Simulation summary

Y2AlGe2 [Immm] by r2SCAN → net spin moment 0.00 μB per atom
As2 Mn5 Te2 [P-4m2, tetragonal] by r2SCAN+rVV10 → ΔEf -0.46 eV/atom
Ag1 F5 Fe2 O1 [Pmma, orthorhombic] by r2SCAN+U → largest atomic magnetic moment 3.94 Bohr magnetons, magnetization 0.00 T, E(lowest non-FM order) − E(FM) -183 meV per magnetic atom
Fe2 Mg1 Y1 [R3m, rhombohedral] by r2SCAN → net spin moment 0.00 μB per atom
Li3 Mg2 Mo3 O8 [I213, cubic] by r2SCAN+U → net magnetic moment per magnetic atom with unconstrained spin directions 0.00 Bohr magnetons
Na2 Nb1 Se3 [P63/mcm, hexagonal] by r2SCAN → largest hopping integral in the frontier d bands 0.208 eV, frontier d-level spread 0.03 eV, bandwidth W of the frontier d manifold 1.35 eV, dimensionality of the network of ions linked by large transfer integrals 2
Al1 O4 V2 [Imma, orthorhombic] by r2SCAN+U → ΔEf -2.65 eV/atom
C1 Sb1 Ti3 [Cmcm, orthorhombic] by r2SCAN+rVV10 → calculated bandgap 0.00 eV
Pb2 Sb2 Te3 (01-15) [R-3m, rhombohedral] by r2SCAN+rVV10 → surface energy σ 0.27 J/m^2
Ba4SnIr2O12 [R-3m] by r2SCAN → ΔEf -2.04 eV/atom
Cr3 O10 W2 [P42nm, tetragonal] by r2SCAN+U → cell volume per atom 10.5 Å^3/atom
Al2 As4 Ca3 [Pnnm, orthorhombic] by diffusion Monte Carlo on cohesion (with LDA's fixed nodes, against r2SCAN+rVV10) → DMC correction to the cohesive energy -0.36 eV/atom
ordered Ag2Se0.5S0.5 (101) [P21, monoclinic] by r2SCAN+rVV10 → surface energy σ 0.59 J/m^2
Cs1 Mo2 O8 Y1 [Pccm, orthorhombic] by HSE06 → calculated bandgap 4.99 eV
F5 Ge1 Sc1 Se1 [Imma, orthorhombic] by G₀W₀@HSE06 → minimum direct G0W0 band gap (HSE06 starting point) 4.90 eV, minimum direct gap minus fundamental gap (G0W0 on HSE06) 0.30 eV
Al1 O5 Ru1 V1 [P21/c, monoclinic] by r2SCAN+U → ΔEf -2.30 eV/atom
Al1 B3 Ga2 [P-3m1, trigonal] by r2SCAN → cell volume per atom 11.3 Å^3/atom
Be1 F6 Mn1 [P21/c, monoclinic] by r2SCAN → bulk modulus K 19 GPa
Ni1 O3 Tc1 [R3c, rhombohedral] by r2SCAN+U → largest atomic magnetic moment 1.65 Bohr magnetons, magnetization 0.00 T, E(lowest non-FM order) − E(FM) -116 meV per magnetic atom
Li2Fe2Ru2O9 [P3c1] by r2SCAN → ΔEf -1.53 eV/atom
K1 Mo2 O8 Y1 [Pbcn, orthorhombic] by r2SCAN+rVV10 → G-modulus 19 GPa, elastic modulus (E) 49 GPa
Au1 Cs1 I4 O12 (111) [P-1, triclinic] by r2SCAN (remark: perhaps lowered by a distortion) → surface energy σ 0.33 J/m^2
Mo2 Ni1 O6 [P42/mnm, tetragonal] by r2SCAN+U → G-modulus 95 GPa, elastic modulus (E) 247 GPa
ZnCo3Fe7GeO16 [Cm] by r2SCAN+U → net spin moment 1.11 μB per atom